DFT results

Q: What does HSE06 give for Zr<sub>12</sub>Li<sub>2</sub>O<sub>25</sub> (P1, no. 1) (remark: without LO-TO splitting)?
A: The top optical phonon is 908 cm-1.